Calculated properties

Rh-on-Rh(111) thermal ALD with Rh[MeC(NMe)2](CO)$_{2}$ and Si$_{2}$H$_{6}$ half-cycles (doses: 10 Pa for 2 s then 100 Pa for 10 s, with 5 s purges, Me-amd: N,N'-dimethylacetamidinate) was studied in a mean-field microkinetic model on RPBE//rev-vdW-DF2 (worse than guessing on published processes) (remark: this model missed its lab check; the model has no sink for the precursor's carbon, so any that stays limits growth; unlimited, CVD-like growth from an endless supply of gas, with solid RhSi favoured; not yet steady), where its net Rh atom uptake per ALD cycle at 400 °C equals 1.4 atoms/nm².